Simulation summary

At the r²SCAN level, an In atom (neighbours O at 2.03, 2.06 and 2.10 Å; nearest metal Zn at 2.70 Å; 3.54 Å from the defect) with the most spin in its sphere at an O vacancy holding one H (charge 0; as H on metal; the missing O was bonded to 2 In and 1 Zn; nearest metals Zn at 1.8 Å, In at 1.8 Å, In at 3.3 Å, Ga at 3.5 Å and In at 3.5 Å) in amorphous mixed oxide of indium, gallium and zinc in the atomic proportions 4:2:3 (remark: a learned potential made the glass; it may ionize in a larger cell; this form is never the stable one in HSE06) shows a net s spin on the atom (in its PAW sphere) of 0.138 electrons, a net p spin on the atom (in its PAW sphere) of 0.079 electrons and a net d spin on the atom (in its PAW sphere) of 0.001 electrons.

At the LAK on r²SCAN geometries level, an In atom (neighbours O at 2.06, 2.07, 2.09 and 2.09 Å; nearest metal In at 3.40 Å; 3.56 Å from the defect) at an O vacancy holding one H (charge 0; as H on metal; the missing O was bonded to 2 In, 1 Ga and 1 Zn; nearest metals In at 2.1 Å, Zn at 2.2 Å, In at 2.3 Å, Ga at 3.2 Å and Ga at 3.4 Å) in amorphous InGaZnO4 generated with a cooling rate of 270 K/ps (remark: a learned potential made the glass; it may ionize in a larger cell; this form is never the stable one in HSE06) shows a net s spin on the atom (in its PAW sphere) of 0.002 electrons, a net p spin on the atom (in its PAW sphere) of -0.001 electrons and a net d spin on the atom (in its PAW sphere) of 0.000 electrons.

At the HSE06 on r²SCAN geometries level, an In atom (neighbours O at 2.11, 2.12, 2.14, 2.17 and 2.28 Å; nearest metal Ga at 3.11 Å; 4.2 Å from the defect) at an O vacancy with one H 2.3 Å away (charge 0; as H on metal; the missing O was bonded to 2 In and 1 Ga; the metals nearest to the vacant site are Ga at 1.7 Å, In at 1.8 Å, In at 2.5 Å, Ga at 2.9 Å and Zn at 3.1 Å) in amorphous mixed oxide of indium, gallium and zinc in the atomic proportions 2:3:1 (remark: a learned potential made the glass; this form is never the stable one in HSE06) shows a net s spin on the atom (in its PAW sphere) of 0.002 electrons, a net p spin on the atom (in its PAW sphere) of 0.001 electrons and a net d spin on the atom (in its PAW sphere) of 0.000 electrons.

According to r²SCAN, a Ga atom (neighbours O at 1.82, 1.85 and 1.88 Å; nearest metal Ga at 2.91 Å; 1.63 Å from the defect) with the most spin in its sphere at an O vacancy (charge +1; the missing O was bonded to 3 Ga; nearest metals Ga at 1.6 Å, Ga at 2.1 Å, Ga at 2.2 Å, Ga at 3.1 Å and Zn at 3.3 Å) in non-crystalline Ga-Zn oxide of metal composition Ga:Zn = 2:1 (remark: a learned potential made the glass; this form is never the stable one in HSE06) has a net s spin on the atom (in its PAW sphere) of 0.113 electrons, a net p spin on the atom (in its PAW sphere) of 0.123 electrons and a net d spin on the atom (in its PAW sphere) of 0.005 electrons.

According to r²SCAN, an In atom (neighbours O at 2.06, 2.12, 2.14, 2.21 and 2.28 Å; nearest metal Ga at 3.01 Å; 2.59 Å from the defect) at an O vacancy holding one H (charge 0; as H on metal; the missing O was bonded to 3 In and 1 Zn; nearest metals Zn at 2.3 Å, In at 2.3 Å, In at 2.3 Å, In at 2.6 Å and In at 3.0 Å) in amorphous In-Ga-Zn oxide (In:Ga:Zn = 1:3:6) (remark: a learned potential made the glass; it may ionize in a larger cell; this form is never the stable one in HSE06) has a net s spin on the atom (in its PAW sphere) of 0.013 electrons, a net p spin on the atom (in its PAW sphere) of 0.003 electrons and a net d spin on the atom (in its PAW sphere) of 0.000 electrons.

At the HSE06 on r²SCAN geometries level, a Ga atom (neighbours O at 1.83, 1.85, 1.86 and 1.88 Å; nearest metal Zn at 3.01 Å; 6.36 Å from the defect) at an O vacancy holding one H (charge 0; as H on metal; the missing O was bonded to 2 Ga and 2 Zn; nearest metals Zn at 1.8 Å, Ga at 2.1 Å, Zn at 2.6 Å, Ga at 2.8 Å and Zn at 3.1 Å) in non-crystalline Ga-Zn oxide of metal composition Ga:Zn = 1:1 (remark: a learned potential made the glass; it may ionize in a larger cell; this form is never the stable one in HSE06) shows a net s spin on the atom (in its PAW sphere) of 0.004 electrons, a net p spin on the atom (in its PAW sphere) of -0.001 electrons and a net d spin on the atom (in its PAW sphere) of 0.000 electrons.

According to r²SCAN, an O atom (neighbours Ga at 1.79 Å (which has 4 O), Ga at 1.87 Å (5 O), Ga at 2.02 Å (4 O); 2.72 Å from the defect) at an O vacancy holding one H (charge 0; as H on metal; the missing O was bonded to 3 Ga; nearest metals Ga at 1.5 Å, Ga at 1.7 Å, Ga at 2.7 Å, Ga at 2.8 Å and Ga at 3.4 Å) in glassy Ga2O3 (remark: a learned potential made the glass; this form is never the stable one in HSE06) has a net s spin on the atom (in its PAW sphere) of 0.006 electrons and a net p spin on the atom (in its PAW sphere) of 0.045 electrons.